Simulation summary

* extra F atom at the dangling bond of a C atom bound to three Si atoms in the vicinity of the SiO2/4H-SiC(11-20) interface, Δz = 0.9 Å into 4H-SiC from interface 1: HSE06 (remark: one site in one model; shallow levels aren't counted; a lower structure may be missing) charge state stable throughout the bandgap of 4H-SiC 0.00 e